clean Rh(111) surface, Si atom (in a molecule with no bond to the surface; bonded to 3 H and N) of intact adsorbed SiH3(NiPr2), surface coverage 1.01 nm⁻² by r2SCAN+rVV10 (remark: at best metastable, as a reacted form is lower) -> smallest bond length d(Si–H) 1.48 angstrom, Si-H bond length (max) 1.49 angstrom, bonded Si–N distance 1.72 angstrom, vertical offset Δz from the highest non-H atom of the pre-adsorption surface 5.9 angstrom
Ru(0001) with 1 ML of H in fcc sites, Si atom (in C8H23N2Si; bonded to 2 H and 2 N, and to 2 Ru of the surface) of reacted SiH2(NEt2)2 (turned into C8H23N2Si (with H from the slab, on Ru)), surface coverage 0.63 nm⁻² by r2SCAN+rVV10 (remark: other products may be lower) -> smallest bond length d(Si–H) 1.64 angstrom, Si-H bond length (max) 1.70 angstrom, smallest bond length d(Si–N) 1.72 angstrom, Si-N bond length (max) 1.96 angstrom, shortest Si(adsorbate)–Ru(surface) bond length 2.34 angstrom, maximum Si–Ru bond distance to the substrate 2.44 angstrom
α-cristobalite SiO2(101) with 4.9 single silanols per nm², Si atom (in a molecule with no bond to the surface; bonded to 3 H and N) of intact adsorbed SiH3(NEt2), coverage 0.61 per nm² by r2SCAN+rVV10 -> smallest bond length d(Si–H) 1.48 angstrom, Si-H bond length (max) 1.49 angstrom, bonded Si–N distance 1.75 angstrom, vertical offset Δz from the highest non-H atom of the pre-adsorption surface 2.4 angstrom
bare Cu2O(111), Si atom (in SiH3; bonded to 3 H, and to O and 2 Cu of the surface) of reacted Si2H6 (split into SiH3 (on Cu and O) and SiH3 (on Cu)), coverage 0.81 per nm² by r2SCAN+rVV10 (remark: another termination may be more stable; the surface is metastable, as it has a lower form; includes a rearrangement of the slab; other products may be lower) -> smallest bond length d(Si–H) 1.48 angstrom, Si-H bond length (max) 1.66 angstrom, length of the Si-O bond to the substrate 1.63 angstrom, shortest Si(adsorbate)–Cu(surface) bond length 2.41 angstrom, maximum Si–Cu bond distance to the substrate 2.75 angstrom, vertical offset Δz from the highest non-H atom of the pre-adsorption surface 0.9 angstrom
bare Pnma-NiSi(010) (shortest cell edge along b), Si atom (bonded to 3 H and N, and to 2 Ni of the surface) of intact adsorbed SiH3(NEt2), surface coverage 0.89 nm⁻² by r2SCAN+rVV10 (remark: the thin slab distorts; the surface is metastable, as it has a lower form) -> smallest bond length d(Si–H) 1.48 angstrom, Si-H bond length (max) 1.71 angstrom, bonded Si–N distance 1.87 angstrom, shortest Si(adsorbate)–Ni(surface) bond length 2.21 angstrom, maximum Si–Ni bond distance to the substrate 2.26 angstrom, vertical offset Δz from the highest non-H atom of the pre-adsorption surface 2.0 angstrom
hydroxylated wz-ZnO(0001) (5.6 μ-OH nm⁻²), Si atom (in SiH2; bonded to 2 H, and to 2 O of the surface) of reacted SiH2I2 (split into SiH2 (on O) and 2 × I (on Zn)), surface coverage 0.92 nm⁻² by r2SCAN+rVV10 (remark: the slab has an unscreened polarization field; other products may be lower) -> smallest bond length d(Si–H) 1.48 angstrom, Si-H bond length (max) 1.53 angstrom, shortest Si(adsorbate)–O(surface) bond length 1.59 angstrom, maximum Si–O bond distance to the substrate 1.67 angstrom, vertical offset Δz from the highest non-H atom of the pre-adsorption surface 1.1 angstrom